Within r2SCAN, Sc2Ni9Al in P4/mmm is found to have a density of states at the Fermi level of 0.67 per eV per atom.

Within r2SCAN, Sc4AuC2S in P-6m2, #187 is found to have a density of states at the Fermi level of 0.29 per eV per atom.

ordered W0.5Mo0.5Cr7 in P4/mmm, #123 was studied in r2SCAN, where its density of states at the Fermi level equals 0.15 per eV per atom.

YMgPt6 in P4/mmm was studied in r2SCAN, where its density of states at the Fermi level equals 0.85 per eV per atom.

Within r2SCAN, La2MgRh3Si4 in P-4m2, #115 is found to have a density of states at the Fermi level of 0.58 per eV per atom.

La4PdGa12 in Im-3m, #229 was studied in r2SCAN, where its density of states at the Fermi level equals 0.26 per eV per atom.

CrRu3Si2 in P4/mmm was studied in r2SCAN, where its density of states at the Fermi level equals 0.40 per eV per atom.

ZrTeSe2 in P2_1/m, #11 was studied in r2SCAN+rVV10, where its density of states at the Fermi level equals 0.046 per eV per atom.